DFT results

Compound; Symmetry; System; Theory; DOS within ~0.4 eV of EF [states/eV per atom]
AuLa5Sn2; Pbam; -; AM05; 1.073
D019 WIr3; P63/mmc; Mg substituting for Ir, 1 in 18; DFT-LDA; 0.582
Pt2Al3; P-3m1; Nb substituting for Al (6-fold site), 1 in 18; hybrid DFT (HSE06); 0.190
AlB2-type B2Yb; -; C atom occupying a B lattice site, 1 out of 36; DFT (PBEsol); 2.854
HfNb2P; Cmcm; Zr substituting for Hf, 1 in 6; AM05; 0.526
AuNbZr6; C2/m; In atom occupying an Au lattice site, 1 out of 4; BEEF-vdW; 1.283
Mo2NbW3; P4/mmm; vanadium atom occupying a W lattice site (next to 8 W), 1 out of 12; SOGGA; 0.478
Nb3Au2; I4/mmm; -; hybrid DFT (HSE06); 0.499
Ag3AlCa2Ga4; P-4m2; neutral Al antisite on the Ca site, 30-atom supercell; r2SCAN+rVV10; 0.382
HfZrNbS6; -; sheet; DFT-LDA; 0.469
Ba4SrSn3O12; Im-3m; -; hybrid DFT (HSE06); 0.663
AgGa4Al3; P-1; neutral Ga vacancy (12-fold site), 32-atom cell; DFT (PBEsol); 0.401
Au8Ti; I4/mmm; -; hybrid DFT (HSE06); 0.492
AsLa2Te; P4/mmm; -; OFR2; 0.479
S3Sc2Zr; P63/mmc; Mo atom occupying a Zr lattice site, 1 out of 6; DFT (r2SCAN); 0.473
GeHgSe; P3m1; -; OFR2; 0.152
Zr4InBi; Cmmm; -; DFT (r2SCAN); 0.760
Hf6NiPtRh8; I4/mmm; -; r2SCAN-L; 0.518
GaSiTe4; I-4; Br atom occupying a Te lattice site, 1 out of 20; optB88-vdW; 0.589
MgScZn3; P21/m; neutral Sc interstitial, 40-atom supercell; DFT (r2SCAN); 0.479
TiMo2Se6; P3m1; neutral Mo vacancy (site 1 of 2), 36-atom cell; hybrid DFT (HSE06); 0.282
paolovite (Pd2Sn); -; Al atom occupying a Sn lattice site, 1 out of 8; MS-B86bl; 0.327
Zr5C3Sn2; P-1; neutral Zr vacancy (site 3 of 3), 30-atom cell; HISS; 0.259
C5Nb2Ta8; P-1; Ti atom occupying a Ta lattice site (site 1 of 4), 1 out of 16; DFT (PBEsol); 0.376